First-principles data

* cleavage of the Zr-O bond in Zr(OH)3-OSi(OH)3 (a model cluster for Zr silicate) by aqueous H3PO4, 3 further explicit waters, etchant at 1 mol/L, a path on which the metal first binds the new group: ωB97M-V/SMD//B3LYP-D4 (remark: this method missed its lab check; includes the metal's uptake of water; the metal may hold too few waters; forms with a further bridge, which can be much lower, were left out) ΔG(TS3, Zr–O cleavage) vs. separated reactants at 25 °C -34.2 kJ mol⁻¹, ΔG of the product complex vs. separated reactants (25 °C) -60.5 kJ mol⁻¹
* the aqueous cleavage of the Si-O bond of Si(OH)2-O in the ring Si(OH)2O(SiH2O)3 (a cluster model of SiO2) by HF with HCl, 3 further explicit waters, etchant at 1 mol/L, its parts already together, associative path: ωB97M-V/SMD//B3LYP-D4 (remark: this method missed its lab check; in ωB97M-V/SMD it lies below a neighboring minimum, so is no barrier from that side) Gibbs free energy of TS3 (H transfer) relative to the separated reactants at 25 °C 43.2 kJ mol⁻¹, ΔG_TS4 relative to the sum of the isolated reactants (Si-O scission, T = 25 °C) 39.1 kJ mol⁻¹